DFT results

Within r²SCAN, an O atom (of a hydroxyl; neighbours In at 2.10 Å (which has 4 O), In at 2.21 Å (6 O); H at 0.983 Å; 0.98 Å from the defect) at interstitial H (charge -1; as a hydroxyl; nearest metals In at 2.6 Å, In at 2.8 Å, In at 2.8 Å, In at 2.9 Å and Ga at 3.0 Å) in a-InGaO (In:Ga = 3:1) (remark: such values missed their lab check; a learned potential made the glass; the structure isn't a minimum in HSE06; it may ionize in a larger cell; metals trap two of the electrons, and in HSE06 such forms are almost never as stable as charge +1; includes a lasting rearrangement of the glass; the sign means little, as η is near 1) is found to have a ¹⁷O QCC (C_Q) of -5.29 MHz and a quadrupole asymmetry parameter η of 0.94.